DFT (PBEsol) run on Co3Al3Si (R-3m), neutral Si vacancy, 28-atom cell, from the pure elements finished: defect formation energy = 2.73 eV
hybrid DFT (HSE06) run on LiNbTe2 (P63/mmc), Ti substituting for Nb, 1 in 8 (remark: doubtful) finished: net spin magnetization integrated over the cell = 0.500 μ_B, maximum local spin moment = 0.352 μ_B
hybrid DFT (HSE06) run on Na2Li2SrP2 (R-3m, no. 166) finished: calculated widest gap in the density of states around EF = 1.779 eV, calculated occupied-unoccupied gap = 1.779 eV
DFT (LDA) run on 1T-NbS2 (P-3m1), Se substituting for S, 12.5% Se finished: electronic density of states near the Fermi level (within about 0.4 eV) = 0.494 states/eV per atom